Calculated properties

compound; space group; theory; result
YNiZn; P-62m, No. 189; DFT-r2SCAN; "shortest Ni–Zn bond length 2.51 Å; shortest Y–Ni bond length 2.82 Å"
MgZr3N; Cmcm, No. 63; DFT-r2SCAN; "shortest Zr–N bond length 2.23 Å; shortest Mg–Zr bond length 3.02 Å"
K5IO6; C2/m, No. 12; DFT-r2SCAN; "shortest I–O bond length 1.90 Å; shortest K–O bond length 2.62 Å"
Np2H2TeS; P-3m1, No. 164; DFT-r2SCAN; "shortest Np–H bond length 2.31 Å; shortest Np–S bond length 2.96 Å; shortest H–Te bond length 3.16 Å"